{"formula": "ordered InSb₀.₇₅P₀.₂₅", "sg": "Pmm2", "xc": "r2SCAN+rVV10", "volume [A^3/atom]": 32.1}
{"formula": "(031) Be₂Zn₂₅S₂₆ surface", "sg": "Imm2", "xc": "r²SCAN", "E_surf [J/m²]": 0.67}
{"formula": "Ru₃Li", "sg": "P3̄m1", "xc": "r²SCAN", "D_calc [g/cc]": 9.17, "crystal binding energy relative to isolated atoms [eV/atom]": 5.04, "density of states at the Fermi energy [per eV per atom]": 0.72}
{"formula": "LiTiTa3N5", "sg": "C2/m", "xc": "r²SCAN", "formation energy [eV/atom]": -1.40}
{"formula": "TcB3O8", "sg": "P212121", "xc": "r2SCANh", "total magnetic moment per atom [μB per atom]": 0.00}
{"formula": "Sn₇In₃₂TeS₃₂", "sg": "R3", "xc": "a learned potential, harmonic, on a structure that the potential relaxed and DFT didn't", "frequency of the softest zone-centre optic mode with a machine-learning interatomic potential (negative when imaginary) [cm^-1]": 27, "ML-potential frequency of the top Gamma-point phonon excluding the LO shift [cm^-1]": 345, "phonon ω_min over cell-doubling q (ML potential, < 0 if imaginary) [cm^-1]": 19, "MLIP minimum phonon frequency ω_min (negative if imaginary, otherwise 0) [cm^-1]": 0, "maximum phonon frequency (machine-learning potential) [cm^-1]": 349, "MLIP-predicted mean phonon wavenumber [cm^-1]": 176}
{"formula": "TlCdHgNbZr₄B₈", "sg": "P3m1", "case": "element: B", "xc": "r2SCAN, initial state alone", "site-averaged B 1s BE (initial-state approximation) [eV]": 187.87, "initial-state ΔE_B of B 1s (max − min over sites) [eV]": 0.34}
{"formula": "Zn₁₆SbP₇N₂₄", "sg": "Pm", "xc": "r2SCANh", "calculated energy gap [eV]": 3.41}
{"formula": "PdBe4Zn", "sg": "F-43m", "xc": "r²SCAN", "total magnetic moment per atom [μB per atom]": 0.00}
{"formula": "RaMgF4", "sg": "Cmcm", "xc": "r2SCAN+rVV10", "formation energy [eV/atom]": -4.02}
{"formula": "Sc2P3N7", "sg": "P-421m", "xc": "r²SCAN", "formation energy [eV/atom]": -1.22}
{"formula": "Li8Th3ZrTe12", "sg": "P2", "case": "(001) surface", "xc": "r²SCAN", "E_vac − E_VBM [eV]": 4.74}
{"formula": "UY₇Tl₄Cl₂₈", "sg": "P1", "xc": "r2SCAN+rVV10", "bulk modulus B [GPa]": 23}
{"formula": "AlGaCuAgS₄", "sg": "I4̄", "xc": "r2SCAN+rVV10", "formation energy [eV/atom]": -0.79}
{"formula": "Ta2FeCoGeSb", "sg": "I212121", "xc": "r2SCAN+rVV10", "total magnetic moment per atom [μB per atom]": 0.00}
{"formula": "Hg₂₃Mg₇CuBS₃₂", "sg": "Cm", "xc": "HSEsol", "calculated energy gap [eV]": 0.98}
{"formula": "CuCo2O3(OH)", "sg": "Pmn21", "xc": "r2SCAN+U", "formation energy [eV/atom]": -1.12}
{"formula": "Rb₃TeF", "sg": "Pm3̄m", "xc": "r2SCAN+rVV10", "bulk modulus B [GPa]": 23}
{"formula": "Al₁₃Ti₇", "sg": "P4/mmm", "xc": "r²SCAN", "volume [A^3/atom]": 15.9}
{"formula": "GaZnCuSrS₄", "sg": "P3₁", "xc": "HSEsol", "volume [A^3/atom]": 20.8}
{"formula": "(110) CsCl-type ruthenium monosilicide surface", "sg": "Pm3̄m", "case": "slab: large", "xc": "RPBE", "E_ads(C) from RPBE [eV]": 2.78, "E_ads(O) from RPBE [eV]": 0.14, "RPBE adsorption energy of C relative to that of O [eV]": 2.65}
{"formula": "AlKSi₄Te₁₀", "sg": "I4̄", "xc": "r²SCAN", "D_calc [g/cc]": 3.36, "crystal binding energy relative to isolated atoms [eV/atom]": 3.15}
{"formula": "Zn₂CdF₆", "sg": "Pbcn", "xc": "r²SCAN", "volume [A^3/atom]": 12.1}
{"formula": "ordered Sc₀.₂Ga₀.₈N", "sg": "Cmc2₁", "xc": "HSE06", "calculated energy gap [eV]": 3.67}